1. Ba2ZrTiO6 (space group Pmm2), -0.5% biaxial strain in the (010) plane: GGA-PBE (remark: doubtful) harmonic mean of the directional hole effective masses 1.341 mₑ
2. MgGeO₃ (space group No. 12), +1.5% [100] uniaxial strain: GGA-PBE harmonic mean of the directional hole effective masses 3.084 mₑ, strain energy 0.833 meV/atom, tension-positive uniaxial stress 1.547 GPa
3. CdAl2O4 (space group I-4), at 4 GPa: GGA-PBEsol (remark: doubtful) harmonic mean of the directional hole effective masses 8.531 mₑ
4. TaNbO₅ (space group No. 10), +2.25% (001) biaxial strain, out-of-plane dimension fixed: GGA-PBE (remark: doubtful) harmonic mean of the directional hole effective masses 5.834 mₑ
5. ZnTiO₃ (space group No. 167): GGA-PBEsol harmonic mean of the directional hole effective masses 1.333 mₑ
6. Cd₃Be₃S₅Se (space group No. 156), +2% [0001] uniaxial strain: GLLB-SC harmonic mean of the directional hole effective masses 0.656 mₑ
7. ordered WSe₁.₇₅Te₀.₂₅ (space group No. 156), (0001)-plane biaxial strain: -4.5%: GGA-PBE harmonic mean of the directional hole effective masses 0.606 mₑ
8. Hf₂SnSiO₈ (space group No. 119), (001)-plane biaxial strain: -1.5%: DFT-LDA (remark: doubtful) harmonic mean of the directional hole effective masses 1.374 mₑ
9. SnGeSSe (space group No. 26), (001)-plane biaxial strain: +1%: optB88-vdW harmonic mean of the directional hole effective masses 0.429 mₑ, strain energy 1.164 meV/atom, mean in-plane stress σ_∥ (positive = tensile) 0.693 GPa
10. calcite-type ZnCO₃, (0001)-plane biaxial strain: -0.8%: GGA-PBEsol harmonic mean of the directional hole effective masses 1.622 mₑ, strain energy 1.096 meV/atom, mean in-plane stress σ_∥ (positive = tensile) -2.357 GPa
11. ordered Mg₀.₂₅Zn₀.₇₅O (space group No. 8), (001)-plane biaxial strain: +4.5%: PW91 harmonic mean of the directional hole effective masses 0.575 mₑ, strain energy 25.19 meV/atom, mean in-plane stress σ_∥ (positive = tensile) 7.092 GPa
12. NaAsF₄ (space group No. 166): r²SCAN harmonic mean of the directional hole effective masses 3.415 mₑ
13. ScCu2InO4 (space group C2/m), -1% biaxial strain in the (001) plane: GLLB-SC (remark: doubtful) harmonic mean of the directional hole effective masses 3.021 mₑ
14. HfWO₅ (space group No. 26): GGA-PBEsol (remark: doubtful) harmonic mean of the directional hole effective masses 5.331 mₑ
15. Sc2AlN3 (space group C2/m), -1.5% uniaxial strain along [100]: GGA-PBEsol harmonic mean of the directional hole effective masses 0.418 mₑ, strain energy 3.221 meV/atom, tension-positive uniaxial stress -6.499 GPa
16. BaSrPt₂O₆ (space group No. 187): r²SCAN harmonic mean of the directional hole effective masses 1.892 mₑ
17. ordered Sn₀.₅Ge₀.₅S₂ (space group No. 10), shear strain of +2.25% between the [010] and [001] directions: PBE+D3(BJ) (remark: doubtful) harmonic mean of the directional hole effective masses 1.144 mₑ
18. ScBa₂TaO₆ (space group No. 38), in the ScPb₂TaO₆ lattice: GGA-PBEsol (remark: doubtful) harmonic mean of the directional hole effective masses 0.777 mₑ
19. Sb₂SeTe₂, freestanding sheet: PBE+D3(BJ) harmonic mean of the directional hole effective masses 0.234 mₑ
20. CaCN₂ (space group No. 166), -2.4% [112̄0] uniaxial strain: SCAN harmonic mean of the directional hole effective masses 0.848 mₑ, strain energy 2.096 meV/atom, tension-positive uniaxial stress -2.077 GPa
21. MgSn₂O₅ (space group No. 63), at a pressure of 5 GPa: BLYP (remark: doubtful) harmonic mean of the directional hole effective masses 1.450 mₑ
22. Al8P7As (space group Cm), +1% biaxial strain in the (010) plane: GLLB-SC (remark: doubtful) harmonic mean of the directional hole effective masses 0.438 mₑ
23. In₃GaBN₅ (space group No. 160): BLYP (remark: doubtful: the gap is so narrow that the bands may be inverted) harmonic mean of the directional hole effective masses 0.123 mₑ
24. Al₂B₂N₃P (space group No. 156): GGA-PBEsol harmonic mean of the directional hole effective masses 0.380 mₑ